DFT results

| Crystal | Space group | System | Functional | Remark | A_iso(¹⁷⁷Hf) [MHz] | Dipolar ¹⁷⁷Hf hyperfine coupling constant T (A∥ = a_iso + 2T) [MHz] |
|---|---|---|---|---|---|---|
| HfO2 | Pca21 | Y on Hf's site next to a vacancy of O, charge 0, spin 1/2, on the O site with 3 Hf at a mean 2.10 Å, about C1 symmetry, nucleus: Hf with 6 O at 2.02 to 2.22 Å, 3.57 Å from the atom with the most spin | DD-PBE0 on HSE06 geometries | hardly checked against measurements for such a metal; the electron may be partly the host's own; the orbital term is left out, and may be large; the isotropic part lacks core polarization | 68.5 | 9.17 |